When the uncharged aqueous species [Ru(C2H4NO2)2(OH)(H2O)] (octahedral, doublet, ligand bound by 2 amine N and 2 carboxyl O; ligand, in any protonation state: glycinate) is calculated with B3LYP-D4/C-PCM with no outer waters, the smallest bond length r(Ru–O) to a ligand carboxyl group is 2.010 Å, the max r(Ru–O) for bound carboxyl O is 2.067 Å, the shortest Ru–amine N bond distance is 2.113 Å, the d_max(Ru–N_amine) is 2.118 Å, the bond length R(Ru–OH) is 1.969 Å and the r(Ru–O_water) is 2.124 Å.